{"compound": "monoclinic As4Se2S3", "space_group": "C2/c", "method": "MGGAC", "average electron effective mass [mₑ]": 0.57}
{"compound": "Al6N2P3As", "space_group": "P3m1", "system": "+1% biaxial strain in the (0001) plane", "method": "PET-OMat-S (machine-learned potential)", "E_strain [meV atom⁻¹]": 1.876, "half-trace of the in-plane stress tensor (compression negative) [GPa]": 1.692}
{"compound": "orthorhombic V5PtC2", "space_group": "Immm", "method": "hybrid DFT (HSE06)", "formation energy per atom [eV per atom]": -0.57}
{"compound": "orthorhombic CoTeMoO6", "space_group": "P2_12_12", "method": "TASK", "remark": "not the ground state", "net spin moment [Bohr magnetons per atom]": 0.33}
{"compound": "LiIrGe2O6", "space_group": "R3", "method": "DFT-PBEsol", "elastic modulus C44 [GPa]": 78.80, "ν_VRH": 0.288, "longitudinal sound speed in the polycrystalline material [km s⁻¹]": 5.961, "S-wave velocity of the polycrystalline material [km s⁻¹]": 3.255, "Debye temperature from elastic wave velocities [K]": 506.8}
{"compound": "CsInSe2", "space_group": "C2/c", "method": "DD-r2SCANH", "theoretical minimum direct band gap [eV]": 3.772}
{"compound": "hexagonal CsScS2", "space_group": "P6_3/mmc", "system": "on the lattice of CsTmS2", "method": "MACE-MPA-0 (machine-learned potential)", "elastic modulus C44 [GPa]": 17.94, "ν_VRH": 0.221, "longitudinal sound speed in the polycrystalline material [km s⁻¹]": 4.137, "S-wave velocity of the polycrystalline material [km s⁻¹]": 2.477, "Debye temperature from elastic wave velocities [K]": 267.0}
{"compound": "hexagonal FeCo4Pt", "space_group": "P6/mmm", "method": "PET-OMat-S (machine-learned potential)", "shear modulus (VRH average) [GPa]": 73.36, "VRH Young's modulus [GPa]": 193.8, "elastic modulus C11 [GPa]": 321.5, "elastic modulus C12 [GPa]": 139.2, "elastic modulus C13 [GPa]": 90.73, "elastic modulus C33 [GPa]": 339.2}
{"compound": "tetragonal NaCu2VS4", "space_group": "P-42m", "method": "DFT (LDA)", "average electron effective mass [mₑ]": 2.57}
{"compound": "monoclinic TiPtO4", "space_group": "P2/m", "method": "SevenNet-l3i5 (machine-learned potential)", "bulk modulus [GPa]": 234}
{"compound": "rhombohedral PbSnZn2Se4", "space_group": "R3m", "method": "DFT-PBEsol", "N(E) within ~0.2 eV of EF [states/eV per atom]": 0.103}
{"compound": "tetragonal Pt4Cu3", "space_group": "I4/mmm", "system": "on the lattice of Au4Cu3", "method": "DFT (r2SCAN)", "N(E) within ~0.2 eV of EF [states/eV per atom]": 1.194, "elastic modulus C11 [GPa]": 132.5, "elastic modulus C12 [GPa]": 116.6, "elastic modulus C13 [GPa]": 131.2, "elastic modulus C33 [GPa]": 135.8, "elastic modulus C44 [GPa]": 71.76}
{"compound": "cubic Xe", "space_group": "Im-3m", "system": "at 1.5 GPa", "method": "r2SCAN+D3(BJ)", "cell volume per atom [A^3/atom]": 49.5}
{"compound": "triclinic RbB3S5", "space_group": "P1", "system": "on the lattice of KB3S5", "method": "r2SCAN-L", "average electron effective mass [mₑ]": 1.14}
{"compound": "BaPd2S4", "space_group": "P21/m", "system": "-1.6% biaxial strain in the (001) plane", "method": "DFT-PBEsol", "average electron effective mass [mₑ]": 0.97}
{"compound": "cubic VCu", "space_group": "Pm-3m", "method": "DFT-PBEsol", "remark": "doubtful: the cell is unstable against strain in DFT", "elastic modulus C11 [GPa]": 173.3, "elastic modulus C12 [GPa]": 195.0, "elastic modulus C44 [GPa]": 90.83}
{"compound": "tetragonal LaNiRhSn2", "space_group": "P4/nmm", "system": "-4.5% biaxial strain in the (001) plane", "method": "r2SCAN+rVV10", "remark": "doubtful", "N(E) within ~0.2 eV of EF [states/eV per atom]": 0.496}
{"compound": "orthorhombic InGaS3", "space_group": "Cmc2_1", "system": "-0.5% uniaxial strain along [001]", "method": "r2SCAN+D3(BJ)", "longest In bond length in the first coordination shell [Å]": 2.674, "average transverse strain [%]": 0.117}
{"compound": "monoclinic Ba3Ga4Ge2", "space_group": "C2/m", "method": "r2SCAN+D3(BJ)", "N(E) within ~0.2 eV of EF [states/eV per atom]": 0.387}
{"compound": "triclinic Zr4Pt2NiPd", "space_group": "P1", "system": "P1 order with 56% unlike pairs", "method": "hybrid DFT (HSE06)", "remark": "doubtful: it includes the strain energy of another functional's geometry", "energy relative to the ordered Pm structure [meV atom⁻¹]": -2.466}
{"compound": "trigonal Na2BePbP2", "space_group": "P3m1", "method": "SevenNet-l3i5 (machine-learned potential)", "elastic modulus C44 [GPa]": 9.92, "ν_VRH": 0.291}
{"compound": "monoclinic SnPtSSe3", "space_group": "Pm", "method": "MACE-MPA-0+D3(BJ) (machine-learned potential)", "remark": "without LO-TO splitting", "highest-frequency Γ mode without LO–TO splitting [1/cm]": 284}
{"compound": "monoclinic TiSn2PtSe8", "space_group": "P2/m", "method": "PBE0", "theoretical minimum direct band gap [eV]": 1.322}
{"compound": "HfMoSnS6", "space_group": "Cm", "method": "r2SCAN+D3(BJ)", "ρ [g/cc]": 5.128, "⟨dNN⟩ [Å]": 2.470, "unit-cell parameter a [Å]": 13.11, "lattice parameter b [Å]": 3.505, "c lattice constant [Å]": 8.528, "lattice parameter β (conventional cell) [°]": 104.7}